Q: What does PW91 give for ordered BiSb0.75As0.25 (R3m, No. 160) (remark: doubtful: it includes the strain energy of another functional's geometry)?
A: The energy of mixing from BiSb and BiAs in the R3m structure is 15.71 meV/atom.